First-principles data

Q: What does MS0 give for Ga_Pd in CsCl-type InPd (site fraction 1/16) (remark: doubtful: it includes the strain energy of another functional's geometry)?
A: The substitutional energy is 1.8 eV.

Task: estimate the TM result for Hf substituting for Zr in C15 ZrCo2 (Fd-3m) (1 in 8) (remark: doubtful: it includes the strain energy of another functional's geometry).
Answer: substitutional energy -0.2 eV

Q: What does r2SCAN+D3(BJ)-ATM give for Sn_In (site 4 of 6) in GaIn3Se2S2 (P3m1, trigonal) (site fraction 1/18)?
A: The substitutional energy is 1.7 eV.

Task: estimate the vdW-DF2 result for a vanadium-for-hafnium substitution (next to 4 S, 1 Se and 1 Te) in Hf5S6Se2Te2 (Cm, monoclinic) (site fraction 1/10) (remark: doubtful).
Answer: substitutional energy 2.4 eV

Task: estimate the DFT-HSE06 result for In_Ti in TiS2 (I41/amd, tetragonal) (site fraction 1/8).
Answer: substitutional energy 4.0 eV

Task: estimate the DFT-r2SCAN result for Hf_Ti (site 2 of 3) in Co4MoTi5 (P4/mmm, tetragonal) (site fraction 1/20).
Answer: substitutional energy 0.2 eV

Task: estimate the PET-OMat-S (machine-learned potential) result for In_Zn in ZnPdY (P31m, trigonal) (site fraction 1/9).
Answer: substitutional energy -0.1 eV

Task: estimate the DFT-PBEsol result for In_Al in AlZnAg2Te4 (I-4, tetragonal) (site fraction 1/4).
Answer: substitutional energy 0.3 eV

Q: What does WC give for Bi_Pb in SnPbSr2O6 (P21/c, monoclinic) (site fraction 1/4)?
A: The substitutional energy is -0.1 eV.

Q: What does r2SCAN+SOC give for Sn_Si (5-fold site) in PdBaSi3 (I4mm, tetragonal) (site fraction 1/15) (remark: doubtful: it includes the strain energy of another functional's geometry)?
A: The substitutional energy is -0.1 eV.

Q: What does r2SCAN+D3(BJ) give for Se substituting for Te in Ca2TeCl2 (P-3m1) (1 in 6) (remark: doubtful: it relaxed to a cell whose proportions differ from the given one's by over 8%)?
A: The substitutional energy is -0.6 eV.

Task: estimate the DFT-PBEsol result for Te_Pb (3-fold site) in tetragonal Pb3O4 (site fraction 1/12).
Answer: substitutional energy 0.6 eV

Task: estimate the r2SCAN+SOC result for Hg substituting for In (site 3 of 5) in In5N3P2 (Cm) (1 in 15) (remark: doubtful: it includes the strain energy of another functional's geometry).
Answer: substitutional energy 1.0 eV

Task: estimate the DFT-PBEsol result for C_Si (site 2 of 4) in Mo3Ti4HfSi8 (Pmm2, orthorhombic) (site fraction 1/16).
Answer: substitutional energy 1.5 eV

Task: estimate the WC result for Se_Ge in zinc-blende Si0.5Ge0.5 (site fraction 1/27) (remark: doubtful: it includes the strain energy of another functional's geometry).
Answer: substitutional energy 1.1 eV

Task: estimate the SevenNet-0 (machine-learned potential) result for P_O (next to 3 Hf and 3 Zr) in ordered Hf0.75Zr2.25O (R32, rhombohedral) (site fraction 1/8).
Answer: substitutional energy 3.1 eV

Q: What does TM give for Y substituting for In in delafossite AgInO2 (R-3m) (1 in 7) (remark: doubtful: it includes the strain energy of another functional's geometry)?
A: The substitutional energy is -4.4 eV.

Task: estimate the PET-OMAD-S (machine-learned potential) result for Sn_Al (next to 4 As) in Al2Ga5As6Sb (R3m, rhombohedral) (site fraction 1/6).
Answer: substitutional energy 1.0 eV

Task: estimate the r2SCAN-L result for Sn_As in ordered ScP0.5As0.5 (P4/mmm, tetragonal) (site fraction 1/8) (remark: doubtful: it includes the strain energy of another functional's geometry).
Answer: substitutional energy 2.9 eV

Task: estimate the DFT-r2SCAN result for Se_O (5-fold site) in perovskite VYO3 (Pnma, orthorhombic) (site fraction 1/24).
Answer: substitutional energy 5.8 eV

Task: estimate the r2SCAN+D3(BJ) result for Al_Ge (next to 3 Ge and 1 Sn) in Sn5Ge3Si4 (P3m1, trigonal) (site fraction 1/9) (remark: doubtful).
Answer: substitutional energy 0.1 eV

Task: estimate the DFT-HSE06 result for Ba_La in Al4Sc5La (P4/mmm, tetragonal) (site fraction 1/4).
Answer: substitutional energy 1.1 eV

Task: estimate the DFT-HSE06 result for In_Hg in SnHgAg2S2Te2 (C2, monoclinic) (site fraction 1/4).
Answer: substitutional energy -0.1 eV

Task: estimate the PET-OMAD-S (machine-learned potential) result for B_P (next to 2 Sc and 4 Zr) in ZrScP2 (P4/mmm, tetragonal) (site fraction 1/16).
Answer: substitutional energy 2.1 eV

Q: What does DFT-PBEsol give for Cu_Cd (site 1 of 2) in ordered Mg0.625Cd0.375S (P-4, tetragonal) (site fraction 1/6)?
A: The substitutional energy is 1.7 eV.

Q: What does DFT-HSE06 give for Hf_Ti in orthorhombic PdTi martensite (site fraction 1/16) (remark: doubtful: the cells may differ in a second way, such as a distortion that only some of them made, so their differences needn't come from the stated change)?
A: The substitutional energy is -0.4 eV.

Q: What does DFT-PBEsol give for Ga substituting for Hg (site 3 of 4) in Hg4Zn3Se2Te5 (Cm) (1 in 12)?
A: The substitutional energy is -0.1 eV.

Task: estimate the MACE-MPA-0 (machine-learned potential) result for Sb_As (3-fold site) in Zn2AuCa2As3 (P63/mmc, hexagonal) (site fraction 1/18).
Answer: substitutional energy 0.5 eV

Q: What does DFT-HSE06 give for Cl_Te (site 1 of 6) in Mo3TiSe2Te6 (P3m1, trigonal) (site fraction 1/18) (remark: doubtful: it includes the strain energy of another functional's geometry)?
A: The substitutional energy is 0.5 eV.

Q: What does DFT-PBEsol give for Hf substituting for Sr (next to 3 Au and 4 Cu) in Sr2AuCu (P21/m) (1 in 16)?
A: The substitutional energy is 1.5 eV.

Q: What does SOGGA give for Ge_Sb (next to 4 Ga) in GaInPSb (P-4m2, tetragonal) (site fraction 1/8)?
A: The substitutional energy is 0.3 eV.

Q: What does PET-OMat-S (machine-learned potential) give for Ge_Mn in orthorhombic Al6Mn (site fraction 1/6)?
A: The substitutional energy is 2.5 eV.